* reaction Rh(cod)(Cp)* + O* → Rh(cod)* + cyclo[CH(O)CHCHCHCH]* on Rh(211), cod: 1,5-cyclooctadiene: optB88-vdW//rev-vdW-DF2 (remark: this method puts whole depositions too far uphill; an adsorbate's ring lies on the surface, and has nearly left its metal) reaction energy at infinite separation of the adsorbed species -0.79 eV
* conversion of surface-bound SiH₄ to surface-bound SiH₃ and one H adatom on Mo(321) with acac preadsorbed at an areal density of 1.8 nm⁻², 1.67 nm² cell, acac: acetylacetonate: RPBE//rev-vdW-DF2 (remark: not checked against measurements; an adsorbed state may be short-lived; it may split as it lands; the layer has a lower arrangement that the search missed) reaction energy at infinite separation of the adsorbed species -1.58 eV
* the reaction Ru(chd)(CO)3* + O* → Ru(CO)3* + cyclo[CH(O)CH2CH2CHCHCH]* on Ru(10-15), chd: 1,3-cyclohexadiene: r2SCAN+rVV10//rev-vdW-DF2 (remark: this method puts whole depositions too far uphill) reaction energy at infinite separation of the adsorbed species -0.04 eV
* the reaction ZrCp2Cl2* → ZrCpCl2* + (Cp)* on Al-terminated D023-ZrAl3(110): rev-vdW-DF2 (remark: this method puts whole depositions too far uphill) reaction energy at infinite separation of the adsorbed species -0.59 eV
* stepped silicon (001)-(2×1) surface, rebonded SB edge structure, all other surface sites capped by H, reaction B2H6(g) → BH3* + BH3(g) (dissociative adsorption) at two neighbouring rebonded atoms at a step's foot (bare Si and bare Si), surface cell area 4.73 nm²: HSE06-D3(BJ)//r2SCAN+rVV10 (remark: not checked against measurements; other bonds change too) energy change on going from the separated reactants to the separated products -0.27 eV
* surface reaction CHOH* → CH* + OH* on θ-phase CuAl₂(101) (Al/Cu termination): optB88-vdW//rev-vdW-DF2 (remark: not checked against measurements) reaction energy at infinite separation of the adsorbed species -1.42 eV
* clean (11̄02) face of α-phase Al₂O₃, etch step *OH + *OH → *O + H2O(g) (H2O forming from OH and a neighbouring OH; once the site has reacted with 2 HCl), 1.22 nm² supercell: r2SCAN+rVV10 (remark: not checked against measurements; the initial surface may have a lower form) ΔE for the reaction giving separated products 4.06 eV, energy of reaction to the adsorbed products, before desorption 1.48 eV
* Ge(110) whose top-layer Ge atoms each carry one F, etch step H(g) → H (on the site's own Ge), with the surface's Ge-Ge parted (the first reaction of H• near the Ge-Ge back bond of (*Ge)(*GeF)GeF2; once the site has reacted with 1 F2), surface unit cell of 1.36 nm²: HSE06-D3(BJ)//r2SCAN+rVV10 (remark: not checked against measurements) ΔE_rxn (separated reactants → product) -1.44 eV
* InGaZnO₄ (amorphous), reaction Ga-O + HCl → Ga-Cl + H-O of one molecule with one Ga-O bond, representative Ga–O bond of 1.87 Å, attacked Ga 5-coordinated by O, leaving O bonded to 1 Ga, 2 Zn and 1 In at 103°, 106° and 131° to the bond: PBE0-D3(BJ) on r2SCAN+rVV10 geometries (remark: the same calculation in r2SCAN+rVV10 missed its lab check on reaction energies; a learned potential made the glass; other bonds change too; the search is unsure in glasses with a metal; the molecule falls apart with no barrier; the attacked bond doesn't fully break) product-state energy with the free molecule plus empty glass as the zero of energy (negative = more stable) 1.60 eV
* step in which adsorbed CH₂CH₂CO and adsorbed O react to give adsorbed CHCH₂CO and adsorbed OH on Ir(100): r2SCAN+rVV10//rev-vdW-DF2 (remark: not checked against measurements) reaction energy at infinite separation of the adsorbed species -0.31 eV
* surface decomposition of COH* to CO* + H* on the Al termination of NiAl(100): r2SCAN+rVV10//rev-vdW-DF2 (remark: not checked against measurements) reaction energy at infinite separation of the adsorbed species -1.49 eV
* Al(N(CH₃)₂)2(EtCp)_ads → Al(N(CH₃)₂)(EtCp)_ads + N(CH₃)₂_ads on the Al/Ru-terminated RuAl (110) surface: r2SCAN+rVV10//rev-vdW-DF2 (remark: this method puts whole depositions too far uphill; an adsorbate's ring lies on the surface, and has nearly left its metal; the slab's lower magnetic state isn't used) reaction energy at infinite separation of the adsorbed species 0.65 eV